DFT results

At the r2SCAN level, Sc18C2O6N9H (space group #47) shows a width of the hyperbolic range of photon energy of 0.00 eV, a chroma C* of 3, a lightness L* of 48, a redness a* of 0.00, a yellowness b* of -3 and a least plasma energy over polarisations of 2.67 eV.
At the r2SCAN level, Zr3Sc2N4 (space group #164) shows a width of the hyperbolic range of photon energy of 0.00 eV, a chroma C* of 18, a lightness L* of 67, a redness a* of 6, a yellowness b* of 17 and a least plasma energy over polarisations of 2.78 eV.
According to r2SCAN, NbCaN2 (space group #166) has a width of the hyperbolic range of photon energy of 0.23 eV, a chroma C* of 13, a lightness L* of 60, a redness a* of -9, a yellowness b* of -9 and a least plasma energy over polarisations of 3.65 eV.
At the r²SCAN+rVV10 level, ScK8S4 (space group #216) shows a width of the hyperbolic range of photon energy of 0.00 eV, a chroma C* of 8, a lightness L* of 24, a redness a* of -3, a yellowness b* of -7 and a share of sunlight that a flat surface absorbs of 81 %.
At the r2SCAN level, TiLuN2 (space group #166) shows a width of the hyperbolic range of photon energy of 0.00 eV, a chroma C* of 4, a lightness L* of 53, a redness a* of 4, a yellowness b* of 0.0 and a least plasma energy over polarisations of 5.33 eV.
According to r2SCAN, PtIr2Ni2 (space group #139) has a width of the hyperbolic range of photon energy of 0.00 eV, a chroma C* of 4, a lightness L* of 89, a redness a* of 1, a yellowness b* of 4 and a least plasma energy over polarisations of 4.22 eV.
At the r2SCAN level, TiW4 (space group R-3m) shows a width of the hyperbolic range of photon energy of 0.00 eV, a chroma C* of 2, a lightness L* of 80, a redness a* of 1, a yellowness b* of 2 and a least plasma energy over polarisations of 4.59 eV.
At the r2SCAN level, Mg2Ti2WN5 (space group P63/mmc) shows a width of the hyperbolic range of photon energy of 0.59 eV, a chroma C* of 6, a lightness L* of 58, a redness a* of 3, a yellowness b* of -5 and a least plasma energy over polarisations of 0.54 eV.
At the r2SCAN level, CdIn (space group Cmcm) shows a width of the hyperbolic range of photon energy of 0.00 eV, a chroma C* of 1, a lightness L* of 94, a redness a* of -1, a yellowness b* of -1 and a least plasma energy over polarisations of 7.69 eV.
At the r²SCAN+rVV10 level, La3MgO (space group Pm-3m) shows a width of the hyperbolic range of photon energy of 0.00 eV, a chroma C* of 6, a lightness L* of 86, a redness a* of -2, a yellowness b* of 5 and a least plasma energy over polarisations of 4.47 eV.
At the r2SCAN level, Tc2Zr13 (space group #87) shows a width of the hyperbolic range of photon energy of 0.00 eV, a chroma C* of 1, a lightness L* of 78, a redness a* of 1, a yellowness b* of 0.0 and a least plasma energy over polarisations of 2.29 eV.
According to r2SCAN, Sn2MnSb3Te2 (space group #166) has a width of the hyperbolic range of photon energy of 0.00 eV, a chroma C* of 4, a lightness L* of 90, a redness a* of 1, a yellowness b* of -4 and a least plasma energy over polarisations of 3.77 eV.
At the r2SCAN level, NbSiSb (space group #129) shows a width of the hyperbolic range of photon energy of 0.00 eV, a chroma C* of 6, a lightness L* of 76, a redness a* of 0.00, a yellowness b* of -6 and a least plasma energy over polarisations of 2.32 eV.
According to r2SCAN, SnIn (space group #109) has a width of the hyperbolic range of photon energy of 0.00 eV, a chroma C* of 1, a lightness L* of 94, a redness a* of 0.00, a yellowness b* of -1 and a least plasma energy over polarisations of 7.50 eV.
At the r2SCAN level, Mg3GaN (space group Pm-3m) shows a width of the hyperbolic range of photon energy of 0.00 eV, a chroma C* of 31, a lightness L* of 82, a redness a* of 8, a yellowness b* of 30 and a least plasma energy over polarisations of 5.00 eV.
At the r2SCAN level, Sc4Lu2SiS5 (space group #63) shows a width of the hyperbolic range of photon energy of 0.00 eV, a chroma C* of 8, a lightness L* of 64, a redness a* of -3, a yellowness b* of 7 and a least plasma energy over polarisations of 2.28 eV.
According to r2SCAN, BiRh6La12 (space group #204) has a width of the hyperbolic range of photon energy of 0.00 eV, a chroma C* of 5, a lightness L* of 75, a redness a* of 5, a yellowness b* of 2 and a least plasma energy over polarisations of 1.79 eV.
At the r2SCAN level, Ca2P (space group R-3m) shows a width of the hyperbolic range of photon energy of 0.00 eV, a chroma C* of 18, a lightness L* of 53, a redness a* of 1, a yellowness b* of -18 and a least plasma energy over polarisations of 1.92 eV.
According to r²SCAN+rVV10, PdBiPr4Te3 (space group #160) has a width of the hyperbolic range of photon energy of 0.00 eV, a chroma C* of 5, a lightness L* of 60, a redness a* of -3, a yellowness b* of -3 and a least plasma energy over polarisations of 4.14 eV.
According to r²SCAN+rVV10, Th4GeTeSe2 (space group #123) has a width of the hyperbolic range of photon energy of 0.00 eV, a chroma C* of 10, a lightness L* of 63, a redness a* of 10, a yellowness b* of 0.0 and a least plasma energy over polarisations of 4.20 eV.
At the r2SCAN level, In7ZnAg2 (space group #139) shows a width of the hyperbolic range of photon energy of 0.00 eV, a chroma C* of 1, a lightness L* of 93, a redness a* of 0.00, a yellowness b* of -1 and a least plasma energy over polarisations of 5.17 eV.
At the r2SCAN level, Ca3YSi4 (space group Pmm2) shows a width of the hyperbolic range of photon energy of 0.00 eV, a chroma C* of 4, a lightness L* of 68, a redness a* of -3, a yellowness b* of -1 and a least plasma energy over polarisations of 1.35 eV.
According to r2SCAN, Au5PdK3 (space group #164) has a width of the hyperbolic range of photon energy of 0.00 eV, a chroma C* of 3, a lightness L* of 73, a redness a* of 2, a yellowness b* of -2 and a least plasma energy over polarisations of 3.13 eV.
According to r2SCAN, Ti2InN (space group P63/mmc) has a width of the hyperbolic range of photon energy of 0.00 eV, a chroma C* of 5, a lightness L* of 79, a redness a* of -4, a yellowness b* of 4 and a least plasma energy over polarisations of 3.36 eV.